Calculated properties

Task: estimate the r²SCAN+rVV10 result for rock salt-type AlN:In,Y (16.7% In, 16.7% Y, relative to all cations) (zero pressure, one Al$_{32}$In$_{8}$Y$_{8}$N$_{48}$ SQS).
Answer: mean Bader charge of Al 2.51 e, mean Bader charge of Y 2.00 e, mean Bader charge of In 1.63 e and mean Bader charge of N -2.28 e